DFT results

formula	symmetry	theory	result
TlV5Se8 (thallium vanadium selenide)	Cm, No. 8	r2SCAN	number of electrons in occupied 6s states per Tl atom 1.9; Tl 6s-band center vs. VBM (occupied states) -5.39 eV; number of electrons in occupied 6p states per Tl atom 0.9; number of electrons in occupied 3d states per V atom 3.7; V 3d-band center vs. VBM (occupied states) -1.94 eV; number of electrons in occupied 4p states per Se atom 4.6
intermetallic Ni2Rh4Zn	C2/m, No. 12	r2SCAN	number of electrons in occupied 3d states per Ni atom 8.7; occupied Ni 3d band centre relative to E_F -2.09 eV; number of electrons in occupied 4d states per Rh atom 8.3; occupied Rh 4d band centre relative to E_F -2.86 eV; number of electrons in occupied 3d states per Zn atom 10; occupied Zn 3d band centre relative to E_F -7.22 eV